Formula	Space group	System	Method	Remark	Vacuum work function [eV]	experimental value
LaAuAl3(100) surface	I4mm, #107	film thickness 8.8 Å	PBE	-	4.0	-
PbSiGe2(11-20) surface	R3m, #160	film thickness 6.3 Å	RPBE	-	4.1	-
Pt2Ga3	P-3m1	(0001) surface, 15.8 Å film	PBEsol	-	4.5	-
rutile molybdenum(IV) oxide(001) surface	P4_2/mnm, #136	film thickness 4.0 Å	PBEsol	doubtful	3.4	MoO2 (P21/c): work function 5.9 eV (photoemission spectroscopy)
Ta3Ge5Si(001) surface	C2, #5	film thickness 13.4 Å	r2SCAN	-	4.4	-
CoAuSi2(100) surface	Pmn2_1, #31	film thickness 7.0 Å	PBEsol	-	4.8	-
Ti3MoCN	Imm2	(010) surface, 4.2 Å film	LDA	-	3.8	-
Nb2CN	P-6m2	(11-20) surface, 8.9 Å film	PBEsol	-	4.0	-
C14 HfAl2(10-10) surface	-	film thickness 9.0 Å	PBEsol	-	3.9	-
Co2NiSi6(100) surface	I4/mmm, #139	film thickness 7.5 Å	LDA	-	5.2	-
TiCu	-	(001) film, about 12 Å thick	r2SCAN	-	4.2	-
Ti2PtPdSi2(100) surface	Pmn2_1, #31	film thickness 5.7 Å	RPBE	-	4.3	-
cobalt disulphide (CoS2)	Pa-3, #205	(001) surface plane, film thickness 10.8 Å	PBE	-	4.8	-
1T-TiSe2	P-3m1	sheet, 2 layers	PBE	-	5.4	-
PtNiSi2	-	(010) film, thickness t ≈ 12 Å (ordered-cell indices), Pd substitution at the outermost Pt sites	PBE	-	4.3	-
IrMoO5	Amm2	(110) surface, 4.1 Å film	PBE	-	6.3	-